zincblende gallium(III) arsenide (F-43m), interstitial arsenic (As_{i}), net spin moment: 0 μB for charge +1, 1 μB for charge 0, metastable defect configuration for charge 0 | DD-r2SCAN (remark: such values missed their lab check) | vertical photoionization energy for electron emission from charge state 0 1.12 eV | vertical emission energy for radiative capture of a hole by the defect in charge state 0 0.23 eV